When the alpha-Hf (0001) surface (10.0 Å thick film) is calculated with r2SCAN meta-GGA, the density of states within about 0.2 eV of the Fermi level is 1.231 states/eV per atom. When BaAuIn2Ge (space group I4mm) is calculated with DFT (PBEsol), the density of states within about 0.2 eV of the Fermi level is 0.329 states/eV per atom. We ran DFT-LDA on a slab model of the (11-20) surface of Mg2YAs2 (~11 Å thick, indexed on the ordered crystal's axes, outermost Mg replaced by Al) and found that its density of states within about 0.2 eV of the Fermi level is 0.241 states/eV per atom. When the (10-10) surface of LuPtSn (space group P-62m) (6.4 Å film) is calculated with vdW-DF2, the density of states within about 0.2 eV of the Fermi level is 0.722 states/eV per atom. We ran HSE06 hybrid DFT on SrMgGe3 (space group Cmcm, no. 63) and found that its density of states within about 0.2 eV of the Fermi level is 0.265 states/eV per atom. We ran DFT (PBEsol) on a (110) film of Sr4RhAg2 (about 13 Å thick (on the ordered crystal's own axes), with Ca for the outermost Sr) and found that its density of states within about 0.2 eV of the Fermi level is 0.677 states/eV per atom. We ran r2SCAN meta-GGA on the TaRh2 (001) surface (space group Cmcm, no. 63) (3.9 Å thick film) and found that its density of states within about 0.2 eV of the Fermi level is 0.936 states/eV per atom. When the SrZn2AlSi (100) surface (space group I4mm, no. 107) (8.5 Å thick film) is calculated with DFT-LDA, the density of states within about 0.2 eV of the Fermi level is 0.430 states/eV per atom.